First-principles data

rev-vdW-DF2 predicts that SiBrI3 adsorbed on Si-terminated hexagonal MoSi2(10-11) has a d(Br–Si) in the adsorbate of 2.22 Å and a longest Si–I bond in the adsorbed species of 2.47 Å.